| Formula | Space group | Functional | Result |
|---|---|---|---|
| SnPO3Cl3 | C2/m | r2SCAN | mean voltage with Li down to 1.5 V 2.74 V; capacity for Li down to 1.5 V 463 mAh/g; change of volume with Li down to 1.5 V 15 %; share of the capacity that fully reducing Sn could supply 76 % |
| ZrPbF8 | I-4m2 | r2SCAN | mean voltage with Li down to 1.5 V 3.87 V; capacity for Li down to 1.5 V 238 mAh/g; change of volume with Li down to 1.5 V 26 % |